| Compound | Symmetry | Functional | Result |
|---|---|---|---|
| Sc6O5N | Pmmm | r²SCAN | magnetic moment per atom 0.00 Bohr magnetons per atom |
| Ge1 Mn1 O6 Sn1 | Pna2₁, no. 33 | r2SCAN+U | compression modulus 228 GPa |